Computed values

formula; space group; theory; calculated band gap in the presence of spin-orbit coupling [eV]; expt.
Ba2InSnS5; Cmc21; HSE; 0.00; -
Sr5Pt2In; #140; r²SCAN; 0.00; -
Sc2IrPd3Si4; #115; r²SCAN; 0.00; -
LiBa4Pa3S12; Im-3m; HSE; 2.49; -
Y3Pt4Zn4; Immm; r²SCAN; 0.00; -
La2Pt5Ga4; #69; r²SCAN; 0.00; -
BaTaS3; #194; HSE; 0.00; -
Hf2Pt2Sn; #127; r²SCAN; 0.00; -
AcRh2Si; #63; r²SCAN; 0.00; -
La3PdPt2; #167; r²SCAN; 0.00; -
La2PtAs2; #194; r²SCAN+rVV10; 0.00; -
Y4MgTe5; I4/m; HSE; 0.00; -
Ag6TaNbS8; #115; r²SCAN+rVV10; 1.84; -
Au5Al2; #15; r²SCAN; 0.00; Au5Al2 (orthorhombic): band gap = 0 eV (metallic, no gap)
Fr2MoI6; #225; r²SCAN+U+rVV10; 0.00; -
AuIn4; Ccce; r²SCAN; 0.00; -